| formula | space group | system | theory | remark | result |
|---|---|---|---|---|---|
| Rh7B3 | P6_3mc | - | optB88-vdW//rev-vdW-DF2 | not checked against measurements | formation energy -0.2 eV per atom |
| Si(100)-(2×1), with one Cl on each dimer atom | - | (tert-butyl)phosphine adsorbed, 1.18 nm² cell | r2SCAN+rVV10 | - | change in the cell's dipole moment on adsorption (positive if its positive end points outward) 0.15 e Å; zero-point correction to the adsorption energy 0.01 eV; harmonic entropy of adsorption (250 °C, 1 bar) -148 J/(mol K) |
| a-InGaZnO4 obtained at a quenching rate of 270 K ps⁻¹ | - | In atom (neighbours O at 2.04, 2.06, 2.08 and 2.14 Å; nearest metal Ga at 2.87 Å; 2.43 Å from the defect) at an O vacancy (charge +2; the missing O was bonded to 2 In and 1 Ga; nearest metals Ga at 1.9 Å, In at 2.4 Å, In at 2.6 Å, Ga at 3.5 Å and Ga at 3.5 Å) | LAK on r2SCAN geometries | such values missed their lab check, which had only other elements; a learned potential made the glass | quadrupole coupling C_Q of ¹¹⁵In 276 MHz; field-gradient asymmetry η 0.63 |
| dehydrated amorphous SiO2 surface exposing strained silicon atoms and bearing 1.4 free OH groups per square nanometer | - | N atom (in C4H13N2Si; bonded to 2 C and Si; one of 2 alike) of reacted SiH(NMe2)3 (split into C4H13N2Si (on O) and C2H6N (on Si)), θ = 0.69 nm⁻² | r2SCAN+rVV10 | one small patch, and a learned potential made the glass; the surface is metastable, as it has a lower form; other products may be lower | bond length N-C 1.45 Å; bond length N-Si 1.71 Å; height above the adsorbate-free surface's top heavy atom 1.9 Å |
| ZB gallium(III) arsenide | - | gallium-site vacancy paired with oxygen on the arsenic site (V_Ga–O_As), charge -1, spin 1/2, about Cs symmetry, nucleus: As with 3 Ga at 2.43 to 2.47 Å, with the most spin, mean of 2 alike | HSE06 | the isotropic part lacks core polarization; in a test radical the isotropic part was over 25% off the all-electron value | isotropic ⁷⁵As hyperfine coupling a 415 MHz; axial ⁷⁵As hyperfine coupling b (A∥ = a + 2b) 91.3 MHz |
| unmodified HfO2(001) in the monoclinic phase | - | ordered monolayer of the carboxylic acid C3H6O2 (R-COOH → RCOO* + H*, R = ethyl, H* on a surface anion) | BEEF-vdW on rev-vdW-DF2 geometries | this kind of calculation missed its lab check; at one density or more, includes a rearrangement of the surface | packing density with the lowest energy per molecule (out of 2.53 and 3.79) 2.53 molecules/nm² |
| amorphous Al2O3 surface at a coverage of 7.2 OH per nm² | - | surface Al atom (bonded to 4 O, and to Cl of the adsorbate; 1.5 Å below the adsorbate-free surface's top heavy atom) beside reacted HCl (split into Cl (on Al) and H (on O)), θ = 0.90 nm⁻² | PBEsol ΔSCF on r2SCAN+rVV10 geometries | its lab check passed, but had no case like this; one small patch, and a learned potential made the glass; the surface is metastable, as it has a lower form; its calibration, in a metal, may not carry over; other products may be lower | core-level Al 2p3/2 binding energy (from the vacuum level of the adsorbate-free surface, calibrated to one measured line) 79.64 eV |
| uncovered Rh(111) surface | - | reaction MoO2Cl2 → MoO2Cl* + Cl* (dissociative adsorption), lateral cell area of 0.99 nm² | RPBE//r2SCAN+rVV10 | not checked against measurements; its electronic state is in doubt; r2SCAN+rVV10's magnetism here may be an artefact | reaction energy (from the separated reactants to the product) -0.80 eV; reaction energy (from the separated reactants to the product, at the best site found) -0.95 eV |
| titanium trialuminide | I4/mmm | cleavage on the (001) plane, D022 structure, cut between atomic planes 2.14 Å apart, with Al outermost on one side and Ti and Al on the other | RPBE on rescaled r2SCAN geometries | not checked against measurements | relaxed work of separation (both faces together, in the 1×1 cell) 2.99 J/m²; rigid work of separation (both faces together, unrelaxed) 3.41 J/m²; peak traction (in rigid separation, estimated at r2SCAN's peak opening) 20.9 GPa |
| CoSi2 | Fm-3m | slip by 1/2[1-10] on (111), between atomic planes 0.77 Å apart, between its closer planes | RPBE on r2SCAN geometries | not checked against measurements | unstable stacking fault energy (also relaxed sideways) 2095 mJ/m² |
| TaH3 adsorbed on N-terminated ε-TaN(10-11) | - | - | r2SCAN+rVV10//rev-vdW-DF2 | the same calculation in rev-vdW-DF2 missed its lab check | formation energy (against Ta(s) and H2(g)) -1.41 eV |
| gaseous MoO2Cl2(OH2) | - | name: aquadichlorodioxomolybdenum | ωB97X-D3(BJ) | - | zero-point energy 0.945 eV; lowest harmonic wavenumber 63 cm-1; highest harmonic wavenumber 3920 cm-1 |
| amorphous In-Ga-Zn-O (In:Ga:Zn = 3:1:2) | - | Ga atom (bonded to 4 O; 3.33 Å from the defect) at an O vacancy (charge +2; the missing O was bonded to 4 In; nearest metals In at 2.0 Å, In at 2.3 Å, In at 2.4 Å, In at 2.4 Å and Ga at 3.3 Å) | LAK on r2SCAN geometries | such values missed their lab check; a learned potential made the glass; includes a lasting rearrangement of the glass | quadrupole coupling C_Q of ⁷¹Ga 15.5 MHz |
| bcc W Σ9 (114)[1-10] symmetrical tilt grain boundary containing B | - | interstitial solute, N/A = 4.69 nm⁻² | LAK + Landauer transport | the same calculation in r2SCAN missed its lab check on pure metals' clean boundaries; the functionals differ widely on the added resistance; may not be converged | specific resistance added to the clean boundary's 0.21 fΩ m²; specific resistance 1.75 fΩ m²; mean electron reflection probability 57.3 %; Landauer conductance per area 0.3266 ×10¹⁵ S/m² |
| osmium monosilicide | Pm-3m | osmium-site vacancy (V_Os) | r2SCAN | - | relaxation volume (216-site supercell) -5.6 Å³; distance from the vacant site to the nearest Si atom 2.39 Å |
| the gas-phase dissociative electron attachment e⁻ + MoCp(OH)2 → MoCp(OH)⁻ + OH | - | - | B2GP-PLYP-D3(BJ)//ωB97X-D3(BJ) | not checked against measurements; a ground state's spin is unsure; spin-contaminated; an electronic state is unsure | thermochemical threshold energy at 0 K 3.72 eV |
| Hf(OiPr)4 adsorbed on Ru(0001), with a quarter layer of O in hcp hollows (2×2) | - | associative (non-dissociative) adsorption at 0.57 nm⁻² | r2SCAN+rVV10 | not checked against measurements; counts from the monomer, though the vapour can be largely dimers | adsorption energy (negative if bound) -3.33 eV |
| an isolated pair of neutral Ti and Nb atoms | - | lowest electronic state found, head-on collision, by centre-of-mass energy | scalar-relativistic Hartree-Fock | not checked against measurements | distance of closest approach (at 3000 eV) 0.3967 Å |
| the second intermediate in the aqueous cleavage of the Ge-Ge bond of Ge(OGeH3)3-GeH3 (a cluster model of germanium under its native oxide) by OH⁻ | - | 3 further explicit waters, etchant at 1 mol/L, associative path; at this point: with the bond broken and a new group on the center | ωB97M-V/SMD//B3LYP-D4 | - | intrinsic atomic orbital charge on the central Ge 1.73 e; intrinsic atomic orbital charge on the leaving Ge -0.38 e |
| (Zn, Mo) co-doped layered hexagonal GaN with 6.25% Zn and 2.08% Mo on the cation sites, layers held flat | - | relaxed lattice parameters and positions (zero stress), one Ga44Zn3MoN48 SQS, no configurational averaging | HSE06 on r2SCAN+rVV10 geometries | not checked against measurements | energy relative to the wurtzite phase 429.7 meV per formula unit |
| hydrogenated amorphous silicon carbide (SiC:H) with 42% H (modelled as Si40C44H60) | - | reaction Si-Si + HCl → Si-Cl + H-Si of one molecule with one Si-Si bond, at one 2.28 Å bond picked for a low transition state, with the attacked Si bonded to 2 C and 2 Si, and the leaving Si to 3 C and 1 Si at angles of 103°, 112° and 117° to the bond | PBE0-D3(BJ) on r2SCAN+rVV10 geometries | not checked against measurements; the glass is a bond-switching model | energy of the molecule beside the bond before it reacts (relative to the free gas and the empty glass) 0.06 eV |
| ionizing electron–Ni(CO)4 collision producing Ni(CO)3 + CO⁺ + 2e in the gas phase | - | - | ωB97M-V//ωB97X-D3(BJ) | not checked against measurements | thermochemical threshold energy at 0 K 15.19 eV |
| the gas-phase dissociative ionization e⁻ + SnMe(OMe) → Sn(OMe) + CH3⁺ + 2 e⁻ | - | - | PBE0-D3(BJ)//ωB97X-D3(BJ) | not checked against measurements | thermochemical threshold energy at 0 K 12.41 eV |
| nitrided SiO2 on Si(001) | - | Si atom (bonded to 4 Si at 2.35 to 2.36 Å; 8.7 Å into the Si from the interface) in a stack | r2SCAN ΔSCF on HSE06 geometries | atoms' shifts narrowly missed their lab check; one small model of the interface; the frozen core made Si's shifts 12% too large in test molecules | core-level Si 2p binding-energy shift (relative to the mean line inside the Si) 0.00 eV |
| BPSG (Si28B6P4O75 model, Si:B:P = 14:3:2) | - | one Cl2 molecule, at one cell's bottleneck, in a ring of 7 Si, 3 B, 1 P and 11 O atoms, centred 1.73 Å from the nearest atom of the undisturbed glass, closest contact Cl to B 2.62 Å | PBE0-D3(BJ) on r2SCAN+rVV10 geometries | not checked against measurements; the glass is a bond-switching model; bonds of the glass change | barrier to permeation (highest point of the easiest path through the glass, relative to the free gas) 1.64 eV; barrier to diffusion (highest point of the easiest path through the glass, relative to the lowest site) 2.02 eV |
| 4H-silicon carbide | - | oxygen in an interstitial position paired with chlorine on the carbon site (O_i–Cl_C), energetically preferred configuration in each charge state | HSE06 | not checked against measurements | relaxation volume (charge +3, Fermi level at the valence band top) 20.2 Å³; relaxation volume (charge +3, Fermi level at the conduction band bottom) 21.2 Å³; slope of the formation energy with tensile biaxial strain in the (001) plane (charge +3, Fermi level at the valence band top) -724 meV/%; slope of the formation energy with tensile strain under uniaxial stress along [100] (charge +3, Fermi level at the valence band top, minimum over orientations) -345 meV/%; slope of the formation energy with tensile strain under uniaxial stress along [100] (charge +3, Fermi level at the valence band top, maximum over orientations) -183 meV/% |
| carbon-doped oxide (SiCOH) with one CH3 per Si (amorphous Si22C22O33H66 model) | - | reaction Si-O + HBr → Si-Br + H-O of one molecule with one Si-O bond, at one 1.63 Å bond picked as typical, with the attacked Si bonded to 3 O and 1 C, and the leaving O to 2 Si at an angle of 148° to the bond, before the molecule comes | r2SCAN+rVV10 | the glass is a bond-switching model | Bader charge of the attacked Si 3.15 e; Bader charge of the leaving O -1.65 e |
| aqueous wet-etch step in which two HF together break the Ti-O bond of the TiO2 model Ti(OH)3-OTi(OH)3 | - | 1 M preassembled etchant plus 3 more explicit water molecules, initial binding of the incoming ligand at the metal, not the lowest channel identified | ωB97M-V/SMD//B3LYP-D4 | this method missed its lab check; the metal has fewer neighbors than in many solids, so may react far more easily than its film; the metal may hold too few waters; ωB97M-V's barriers on metals are below measured ones; forms with a further bridge, which can be much lower, were left out | Gibbs energy barrier at 25 °C (largest rise from the reactants or any minimum reached first) 37.0 kJ/mol |
| sinoite (disilicon dinitride oxide) | - | antisite oxygen on the nitrogen sublattice (O_N), charge -1, C1 symmetry, atom: the defect's O, with 2 Si as neighbours | RPBE at r2SCAN's lattice | - | single-atom (Einstein) wavenumber (stiffest axis, with all other atoms held) 917 cm-1 |
| wurtzite Al0.75Sc0.25N with Ga on 8.33% of the cation sites | - | (0001) film at 0% biaxial strain, one quasi-random Al32Sc12Ga4N48 cell | LDA | the same calculation in r2SCAN+rVV10 missed its lab check | optical permittivity perpendicular to c 5.24; optical permittivity along c 5.49 |
| LN | R3c | LiNbO3-type, (0001)[1-100] shear, other stress components relaxed | r2SCAN | - | distance between the Nb-O neighbours that the load stretches most (at 0% shear strain) 2.135 Å; distance between the Nb-O neighbours that the load stretches most (at 1.4% shear strain) 2.167 Å; distance between the Nb-O neighbours that the load stretches most (at 3.5% shear strain) 2.216 Å; distance between the Nb-O neighbours that the load stretches most (at 7% shear strain) 2.299 Å; distance between the Nb-O neighbours that the load stretches most (at 10.5% shear strain) 2.388 Å; distance between the Nb-O neighbours that the load stretches most (at 12.2% shear strain) 2.436 Å |
| loss of one H atom from adsorbed CH2OH to the surface, forming CHOH* and H*, on Si-terminated MoSi2(112) in the tetragonal phase | - | - | optB88-vdW//rev-vdW-DF2 | the same calculation in rev-vdW-DF2 missed its lab check; the barrier may be too low, as DFT didn't follow the whole path | activation barrier from the adsorbed reactant 1.49 eV |